| formula | system | method | remark | result |
|---|---|---|---|---|
| hydroxylated monoclinic HfO2(-111), with 2.3 terminal OH and 2.3 bridging OH per nm² | O atom (in C10H14IrO4; bonded to C and Ir, and to Hf of the surface) of the adsorbed product of the step O-H* + Ir(acac)3 → O-Ir(acac)2* + Hacac, coverage 0.76 per nm² | r2SCAN on r2SCAN+rVV10 geometries | the product may have lower forms | atoms-in-molecules (AIM) charge on O in the ground state -1.18 e; QTAIM charge of O in the presence of the core hole, including the hole's charge -0.74 e; increase in the adsorbate's Bader electron population with the core hole (an overestimate of the charge transfer) 0.18 |
| hydroxylated h-La2O3(0001) with 10.0 OH nm⁻² | surface O atom (bonded to H and La, and to Hf of the adsorbate; donating an H bond to O; 0.2 Å above the adsorbate-free surface's top heavy atom) beside the adsorbed product of the step O-Hf(C5H5)(NMe2)2* + H2O → O-Hf(C5H5)(NMe2)(OH)* + HNMe2 (earlier: HfCp(NMe2)3 binds at O-H and loses NMe2 as HNMe2), adsorption density 0.83 nm⁻² | r2SCAN on r2SCAN+rVV10 geometries | one of several forms of this termination; the surface is metastable, as it has a lower form; the product may have lower forms | atoms-in-molecules (AIM) charge on O in the ground state -1.36 e |